Calculated properties

According to DFT-HSE06, BaSr$_{3}$Ti$_{4}$O$_{12}$ (No. 107) has a κ$_{L}$ along a at 300 K (HSE06, BTE) of 4.79 W/mK, a κ$_{ph}$,b (300 K, HSE06 BTE) of 4.79 W/mK, a κ$_{L}$,c (300 K, BTE, HSE06) of 2.96 W/mK, a HSE06 BTE mean free path Λ$_{50}$ at 50% thermal conductivity accumulation at 300 K of 1.9 nm, a mean lattice contribution to the thermal conductivity at 300 K with all elements monoisotopic (Boltzmann equation, HSE06) of 4.18 W/mK and a four-phonon scattering rate normalized to the total rate for heat-carrying phonons at 300 K (BTE at the HSE06 level) of 19.6 %. At the DFT-r2SCAN level, La$_{6}$Ni$_{6}$P$_{16}$S (No. 217) shows a magnetization M of 0.0 μB/atom. At the AMSET without the carriers' screening of phonons (r2SCAN's bands fitted to HSE06's, with spin-orbit coupling) level, Sb$_{2}$Se$_{2}$S (No. 62) (temperature: 900, bands: hse06, carriers: electrons, doping: 19) shows an AMSET thermopower at n = 10¹⁹ cm⁻³ and T = 900 K of -414 uV/K, an n-type PF_max at 900 K calculated with AMSET of 7.6 μW/(cm K²), a (S²σ)_max along the best-performing axis (n-type, T = 900 K, AMSET) of 18.8 μW/(cm K²), a best-to-worst-axis S²σ ratio at 900 K from AMSET, at the electron concentration that maximizes the best-axis S²σ of 17.4 and a peak dimensionless figure of merit for electron carriers at 900 K with an assumed phonon thermal conductivity κ$_{ph}$ of 0.54. At the DFT-r2SCAN level, Ti2Ag5B2 (P-3m1) shows a volume per atom of 15 Å³/atom.